DFT results

Q: What does DFT (r2SCAN) give for ZnAsS (No. 62)?
A: The unit-cell edge length a is 12.35 Å, the cell parameter along the b axis is 3.683 Å, the unit-cell edge length c is 5.971 Å, the density ρ is 4.217 g/cc, the mean distance to the closest neighbouring atom is 2.323 Å and the closest atom–atom distance is 2.282 Å.

Q: What does DFT (r2SCAN) give for HfZrO4 (Pc)?
A: The closest atom–atom distance is 2.024 Å.

Q: What does DFT-PBEsol give for a (001) slab of Al₄SiO₈ (No. 12) (22.1 Å thick)?
A: The CBM depth below vacuum is 3.98 eV.

Q: What does DFT (r2SCAN) give for a neutral Te interstitial in NiAs-type MgTe (48 atoms per supercell)?
A: The calculated largest E_g near the Fermi energy is 1.662 eV and the calculated E_gap (HOMO-LUMO) is 1.662 eV.
In experiments on undoped MgTe (phase not stated), the band gap is 3.5 eV (approximate).